Simulation summary

Task: estimate the r2SCAN result for the nitrogen–hafnium complex (N(O)–Hf(Si)) in alpha-quartz silicon dioxide (charge +2, C1 symmetry, local vibrational mode: the only one, mainly a stretch of O-N) (remark: may lie within the host's longitudinal optical band).
Answer: fractional contribution of the defect's nitrogen atom to the kinetic energy of the mode 0.58, fraction of the mode's kinetic energy on one O atom 1.33 Å from the defect N atom 0.38 and tilt of the defect N atom's oscillation direction away from the c-axis 42 deg

Q: What does transition-state theory on rev-vdW-DF2//r2SCAN+rVV10 give for the reaction Ru(PhEt)(Et-chd) → Ru(PhEt)* + Et-chd* (Ru(PhEt)(Et-chd) = (1-ethyl-1,4-cyclohexadiene)(ethylbenzene)ruthenium) at a full inhibitor layer of 3-hexyne (bound by hexyne → C6H9* + ½ H2; 3.2 per nm²) on bare Ru(0001) (1.57 nm² cell, gas at 10 Pa) (remark: not checked against measurements; a structure isn't fully relaxed; from a constrained structure, not a true saddle; its electronic state is in doubt; the final products' energy is unknown; the inhibitors move aside, over an unknown barrier; with estimated vibrations)?
A: The log10 of the site-normalised net rate (s⁻¹) at 150 °C, parallel reactions not considered is -89.8, the log10 of the site-normalised net rate (s⁻¹) at 250 °C, parallel reactions not considered is -72.7 and the log10 of the site-normalised net rate (s⁻¹) at 350 °C, parallel reactions not considered is -61.0.

Task: estimate the r2SCAN ΔSCF result for an In atom (with a share of the trapped electrons; neighbours O at 2.10, 2.30 and 2.34 Å; nearest metal In at 2.82 Å; 2.56 Å from the defect) at interstitial H (charge -1; as a hydroxyl; nearest metals In at 2.5 Å, In at 2.5 Å, In at 2.6 Å, Zn at 2.9 Å and Ga at 3.1 Å) in amorphous InGaZnO4 (remark: not checked against measurements; a learned potential made the glass; metals trap two of the electrons, and in HSE06 such forms are almost never as stable as charge +1; includes a lasting rearrangement of the glass; without the cell's charged background, about 0.2 eV higher per unit of positive charge).
Answer: In 3d core-level binding energy shift relative to the In average in the defect-free film -0.04 eV

Task: estimate the r2SCAN result for interstitial C solute at an asymmetric Σ23 40.5° grain boundary in bcc Mo with (5 -14 3)/(-5 -13 6) boundary planes (site 1 of 82, sorted from most to least stable with an ML potential, 0.66 solute atoms nm⁻²).
Answer: nearest-neighbor C-Mo distance (shortest) 2.16 Å, Bader partial charge on the C solute -1.53 e and carbon solute atomic volume from Voronoi tessellation 10.2 Å³

Q: What does PBEsol give for the band of the bend of SiH bonded to C and two Cl (2 modes per cell) at the reacting site after the step SiH2Cl2(g) → SiHCl2* + H* (at the two atoms of one dimer (bare Si and bare C)) on clean Si(001)-2×1 (2.4 nm² cell) (remark: the product may have lower forms)?
A: The intensity-weighted band centre (harmonic) is 752 cm-1.

Q: What does rev-vdW-DF2 give for an ordered monolayer of the thiol C11H24OS (R-SH → RS* + H*, R = 11-hydroxyundecyl, H* on a surface anion) on clean (001) surface of monoclinic WO3 (2-molecule cell, 3.69 molecules/nm²) (remark: not checked against measurements; protons moved, so the layer isn't quite the equation's product)?
A: The energy of reaction per attached molecule starting from the unfunctionalised substrate and the gas (negative if downhill) is -1.92 eV and the monolayer formation energy per unit area from the uncoated surface and the gas (negative if favourable) is -7.1 eV/nm².

Task: estimate the one-shot HSE06 on r2SCAN+rVV10 orbitals and geometries result for an unsupported 4-cation-layer (011) slab cleaved from ferroelectric o-HfO2 (Pca21) (bulk P ∥ c, clean slab) (remark: not checked against measurements).
Answer: relative energy of the parent bulk polymorph, referenced to bulk monoclinic P21/c 71.9 meV per cation

Q: What does harmonic transition-state theory on optB88-vdW//rev-vdW-DF2 give for the decomposition of *HCOOH to *HCO and *OH on CO-modified Rh(111) (CO coverage 9.9 nm⁻²) (supercell area of 1.01 nm²) (remark: the same calculation in rev-vdW-DF2 missed its lab check on clean surfaces' barriers; the barrier may be too high, as the path starts above the reactants' lowest state)?
A: The log10 kf(200 °C) in s⁻¹ is -2.9, the log10 kf(300 °C) in s⁻¹ is -0.4, the log10 kf(400 °C) in s⁻¹ is 1.5, the log10 of the reverse reaction rate per site in s⁻¹ at unit coverages and 300 °C is 6.9 and the common logarithm of the reaction probability per surface collision from the gas phase at 300 °C, layer blocking not included is -9.2.

Q: What does LAK on r2SCAN geometries give for an O vacancy (charge +1; the missing O was bonded to 4 In; nearest metals In at 2.2 Å, In at 2.3 Å, In at 2.4 Å, In at 2.5 Å and In at 3.2 Å) in amorphous In-Ga-Zn oxide (In:Ga:Zn = 4:2:3) (remark: not checked against measurements; a learned potential made the glass; it may ionize in a larger cell; this form is never the stable one in HSE06)?
A: The overall ESR hyperfine broadening from In, Ga and H nuclei (standard deviation σ) is 144.0 mT, the standard deviation σ of the entire In, Ga and H hyperfine pattern in ESR after removing the nucleus with the largest contribution is 79.8 mT and the normalized participation ratio of the spin density (~170-atom cell) is 0.156.